First-principles data

At the r2SCAN+rVV10 level, amorphous SiAlBaOxNy (Si:Al:Ba = 65:23:12, O:N = 81:19) (remark: a learned potential made the glass; this method failed its lab check; its conductivities tend to be low) shows a Allen-Feldman thermal conductivity (600 K) of 1.08 W/(m K).